{"formula": "amorphous HfO₂ with a surface fluorine density of 6.7 nm⁻²", "case": "surface Hf atom (bonded to 5 F and 2 O; 1.7 Å below the adsorbate-free surface's top heavy atom) beside reacted XeF2 (split into Xe (with no bond to the surface) and 2 × F (on Hf)), adsorbed at a surface density of 0.84 × 10¹⁴ per cm²", "xc": "HSE06 ΔSCF on r2SCAN+rVV10 geometries", "remark": "its lab check passed, but had no case like this; one small patch, and a learned potential made the glass; the surface is metastable, as it has a lower form; other products may be lower; less sure for a transition metal in a compound", "Hf 4f7/2 core-level shift with respect to the substrate line [eV]": 2.24}
{"formula": "rutile germanium(IV) oxide", "sg": "P4₂/mnm", "case": "Os(Ge) defect, total spin moment of 3 μB in the +1 charge state and 2 μB in the 0 charge state", "xc": "HSE", "remark": "the spin is unsure; such barriers missed their lab check, and real ones can be far lower", "classical barrier for electron capture at charge state +1 (configuration-coordinate diagram) [eV]": 0.67, "non-radiative electron-capture barrier by Marcus theory, starting from charge state +1 [eV]": 0.66, "classical barrier for hole capture at charge state 0 (configuration-coordinate diagram) [eV]": 0.34, "Eb (Marcus), hole capture, q = 0 [eV]": 0.33}
{"formula": "HfZrO4", "sg": "Pc", "case": "Ta on Hf's site next to Y on Zr's site, polar orthorhombic phase, Hf and Zr in alternate (001) planes, charge +1, spin 1/2, about C1 symmetry, nucleus: O with 2 Hf at 2.11 to 2.16 Å, 1 Y at 2.38 Å and 1 O at 2.39 Å, with the most spin", "xc": "HSE", "remark": "a lower, rearranged state exists", "¹⁷O Fermi contact term [MHz]": -50.4, "¹⁷O dipolar hyperfine coupling T (A∥ = a_iso + 2T) [MHz]": -104, "oxygen-17 quadrupole coupling constant (QCC) [MHz]": -11.4, "EFG asymmetry (Vxx − Vyy)/Vzz": 0.14, "spin density integrated over the atom's Voronoi cell [electrons]": 0.670, "PAW-sphere s spin population of the atom [electrons]": 0.011}
{"formula": "the gas-phase dissociative ionization e⁻ + NbCl5(NH3) → NbCl4(NH3)⁺ + Cl + 2 e⁻", "xc": "CCSD(T)//ωB97X-D3(BJ)", "remark": "not checked against measurements", "0 K thermochemical limit for the reaction [eV]": 10.30}
{"formula": "IrO2", "sg": "P42/mnm", "case": "Y migration by the vacancy mechanism, on Ir's site, paired with a vacancy of Ir", "xc": "RPBE on r2SCAN geometries", "remark": "not checked against measurements; a structure wasn't relaxed in its final electronic state", "vacancy–solute binding energy, positive for attraction [eV]": 0.04}
{"formula": "a-InGaZnO (In:Ga:Zn = 2:3:1)", "case": "In atom (bonded to 6 O at 2.08 to 2.41 Å) (the lower in coupling of 2 such), non-defective cell, melt-quench realization 5", "xc": "HSE06 on r2SCAN geometries", "remark": "such values missed their lab check, which had only other elements; a learned potential made the glass", "¹¹⁵In NMR quadrupolar coupling parameter C_Q [MHz]": -268}
{"formula": "c-boron monoarsenide", "case": "(As(B)–C(As)) defect complex, minimum-energy configuration at every charge state", "xc": "DD-r2SCAN", "remark": "not checked against measurements", "V_rel (q = -1, EF = VBM) [Å³]": 1.2, "relaxation volume at charge -1, Fermi level at the bottom of the conduction band [Å³]": 2.2, "dE_f/dε_∥ ((001) biaxial strain, tension positive, charge state -1, EF = E_VBM) [meV/%]": -16, "rate of change of the formation energy with uniaxial-stress tensile strain along [110], q = -1, Fermi energy at the valence band edge, lowest value over orientations [meV/%]": -67, "max. dE_f/dε over orientations (uniaxial stress ∥ [110], tensile ε > 0, q = -1, EF = E_VBM) [meV/%]": 51}
{"formula": "cleavage of the Zr–O bond by H₃PO₄ in water for the Zr(OH)₃-OZr(OH)₃ cluster model of ZrO₂", "case": "microsolvated by 4 additional H2O, etchant at 1 M, associative route (new group binds the metal first), not the lowest identified", "xc": "ωB97M-V/C-PCM//B3LYP-D4", "remark": "this method missed its lab check; the metal has fewer neighbors than in many solids, so may react far more easily than its film; the metal may hold too few waters; ωB97M-V's barriers on metals are below measured ones; forms with a further bridge, which can be much lower, were left out", "Gibbs free energy barrier at 25 °C (largest rise from the reactants or any preceding minimum) [kJ/mol]": 91.0}